Simulation summary

We ran r2SCAN on BaYSe2F (P4/mmm) (remark: without LO-TO splitting) and found that its highest phonon wavenumber at q = 0 (without LO–TO splitting) is 429 1/cm.